Computed values

At the r2SCAN+rVV10 level, tetragonal Sn(110) on cubic HfB₁₂(110), coincidence cell 3 shows a work of separation of 1.92 J/m², a shortest distance across of 2.25 Å and a contact potential of -0.713 eV.